Computed values

* otherwise H-covered diamond(110), reaction H(g) + NH2* → NH* + H2(g) (abstraction by a radical) at a surface C atom, a neighbouring C bears H, 1.07 nm² cell: r²SCAN+rVV10 (remark: not checked against measurements) adsorption energy before reaction (negative if bound) -0.19 eV, reaction energy (from the separated reactants to the separated products) -0.55 eV, reaction energy (from the separated reactants to the adsorbed products, before desorption) -0.61 eV, desorption energy of the gaseous product 0.06 eV
* (101) surface of α-cristobalite SiO2 with a single-silanol density of 4.9 nm⁻², etch step (*CH2)SiF3 + HF(g) → *CH3 + SiF4(g) (HF breaking the last Si-C back bond), 1.63 nm² slab model: HSE06-D3(BJ)//r²SCAN+rVV10 (remark: not checked against measurements) adsorption energy before reaction (negative if bound) -0.58 eV, reaction energy (from the separated reactants to the separated products) -0.93 eV, reaction energy (from the separated reactants to the adsorbed products, before desorption) -1.15 eV, desorption energy of the gaseous product 0.21 eV
* Cl-terminated Si(100)-(2×1) (one Cl per dimer atom), etch step (*Si)2(*SiCl)Si• + Cl2(g) → (*Si)2(*SiCl)SiCl + Cl(g) (the dangling bond taking Cl from Cl2), 1.18 nm² slab model: rev-vdW-DF2//r²SCAN+rVV10 (remark: not checked against measurements; without the halogen atom's spin-orbit coupling) adsorption energy before reaction (negative if bound) -0.34 eV, reaction energy (from the separated reactants to the separated products) -1.39 eV
* H-covered Ge(110), reaction Ga(CH3)3(g) + H* → Ga(CH3)2* + CH4(g) (exchange with a surface group; the two bonds swap partners) at a surface Ge atom, 1.36 nm² cell: rev-vdW-DF2//r²SCAN+rVV10 (remark: not checked against measurements) adsorption energy before reaction (negative if bound) -0.39 eV, reaction energy (from the separated reactants to the separated products) -1.07 eV, reaction energy (from the separated reactants to the adsorbed products, before desorption) -1.20 eV, desorption energy of the gaseous product 0.13 eV
* otherwise clean GaN(10-10) surface, reaction H2(g) + C2H5* → H* + C2H6(g) (exchange with a surface group; the molecule's H atom bonds to the surface group's C atom, and the rest of the molecule stays on the surface) at a surface Ga atom, H adsorbed on a neighbouring N atom, 1.32 nm² slab cell: RPBE//r²SCAN+rVV10 (remark: not checked against measurements) adsorption energy before reaction (negative if bound) 0.05 eV, reaction energy (from the separated reactants to the separated products) 0.00 eV, reaction energy (from the separated reactants to the adsorbed products, before desorption) 0.15 eV, desorption energy of the gaseous product -0.15 eV